{"compound": "ZrTaNbVC4", "space_group": "R3m", "system": "(0001)-plane biaxial strain: +3%", "method": "r²SCAN+D3(BJ)-ATM+SOC", "total DOS at the Fermi energy [states/eV per atom]": 0.443}
{"compound": "Co2ZrSi2", "space_group": "I4/mmm", "system": "+3% biaxial strain in the (001) plane", "method": "GGA-PBE", "total DOS at the Fermi energy [states/eV per atom]": 0.726}
{"compound": "VN", "space_group": "P4/nmm", "system": "at 2 GPa", "method": "LDA (VWN)", "total DOS at the Fermi energy [states/eV per atom]": 0.775, "average band velocity magnitude at EF [10⁵ m/s]": 4.528}
{"compound": "Mn3Pt", "space_group": "P63/mmc", "system": "+3% uniaxial strain along [1-100]", "method": "GGA-PBE", "total DOS at the Fermi energy [states/eV per atom]": 0.502}
{"compound": "ErTaC2", "space_group": "R-3m", "method": "PBE+U", "total DOS at the Fermi energy [states/eV per atom]": 0.157, "average band velocity magnitude at EF [10⁵ m/s]": 5.600, "spin polarisation of the electronic states near the Fermi level [%]": -1.30, "largest local magnetic moment (spin contribution) [Bohr magnetons]": 2.982}
{"compound": "ordered GaTe0.5S0.5", "space_group": "R-3m", "method": "revPBE", "total DOS at the Fermi energy [states/eV per atom]": 0.428, "average band velocity magnitude at EF [10⁵ m/s]": 9.414}
{"compound": "Pt2Cu2InAl", "space_group": "P-6m2", "method": "GGA-PBE", "total DOS at the Fermi energy [states/eV per atom]": 0.299}
{"compound": "Fe2CoNi", "space_group": "P4/mmm", "system": "-0.75% [100] uniaxial strain", "method": "GGA-PBEsol", "total DOS at the Fermi energy [states/eV per atom]": 1.117, "average band velocity magnitude at EF [10⁵ m/s]": 3.029, "spin polarisation of the electronic states near the Fermi level [%]": -37.38, "largest local magnetic moment (spin contribution) [Bohr magnetons]": 2.524, "energy difference ΔE with respect to the unstrained lattice [meV/atom]": 0.354, "tension-positive uniaxial stress [GPa]": -0.578}